Calculated properties

- trigonal Mn6CN2 [P-31m], at 5 GPa: DFT-HSE06 net magnetization 2.3 μB/atom
- triclinic Mg4TeSeS10 [P-1], at 3 GPa: DFT-HSE06 N(E) within ~0.4 eV of E_F 0.125 states/eV per atom